With BEEF-vdW, we obtain for Mn<sub>2</sub>RhAuSb<sub>2</sub> (P-4m2, no. 115) (remark: doubtful: the cell and its end members may not have kept one structure) an alloy formation enthalpy from the F-43m parent compounds MnRhSb and MnAuSb of -45.92 meV per atom.